At the PBE level, SnPbSTe (space group No. 6) (4/4 superlattice) shows an average distance from Pb to the nearest atom of 2.825 Å and an average distance from Sn to the nearest atom of 2.710 Å.